DFT results

crystal & space group & functional & elastic constant C11 [GPa] & elastic constant C12 [GPa] & elastic constant C13 [GPa] & elastic constant C33 [GPa] & elastic constant C44 [GPa] & elastic constant C66 [GPa] \\
\hline
AgIn4AlSe8 & P-42m & r2SCAN+rVV10 and r2SCAN & 50.9 & 31.7 & 25.7 & 40.8 & 18.7 & 26.7 \\